* monoclinic HfO2, F(i), M_tot = 2 μ_B at q = +1, M_tot = 1 μ_B at q = 0, metastable state at q = 0: DD-r²SCAN (remark: the same atoms are lower as another defect; from an extrapolated curve; such values missed their lab check) ΔE_rel at q = +1, initial geometry q = 0 1.37 eV, S (q = +1, from the q = 0 geometry) 42